Computed values

The reaction O-H* + O-Cu(dmap)* → (O)2Cu* + Hdmap (later ligand exchange; following O-H* + Cu(dmap)2 → O-Cu(dmap)* + Hdmap; the grafted Cu is bonded to one O of the surface; dmap = 1-dimethylamino-2-propoxo) on amorphous SiO₂ surface bearing 4.1 OH groups per nm² (1.45 nm² cell) was studied in HSE06-D3(BJ)//r2SCAN+rVV10 with a CCSD(T) cluster correction (remark: r2SCAN+rVV10 missed its lab check on barriers; may be largely strain; one patch of a glass that a learned potential made), where its activation barrier from the start of the path equals 0.27 eV and its reverse barrier from the adsorbed products equals 0.48 eV.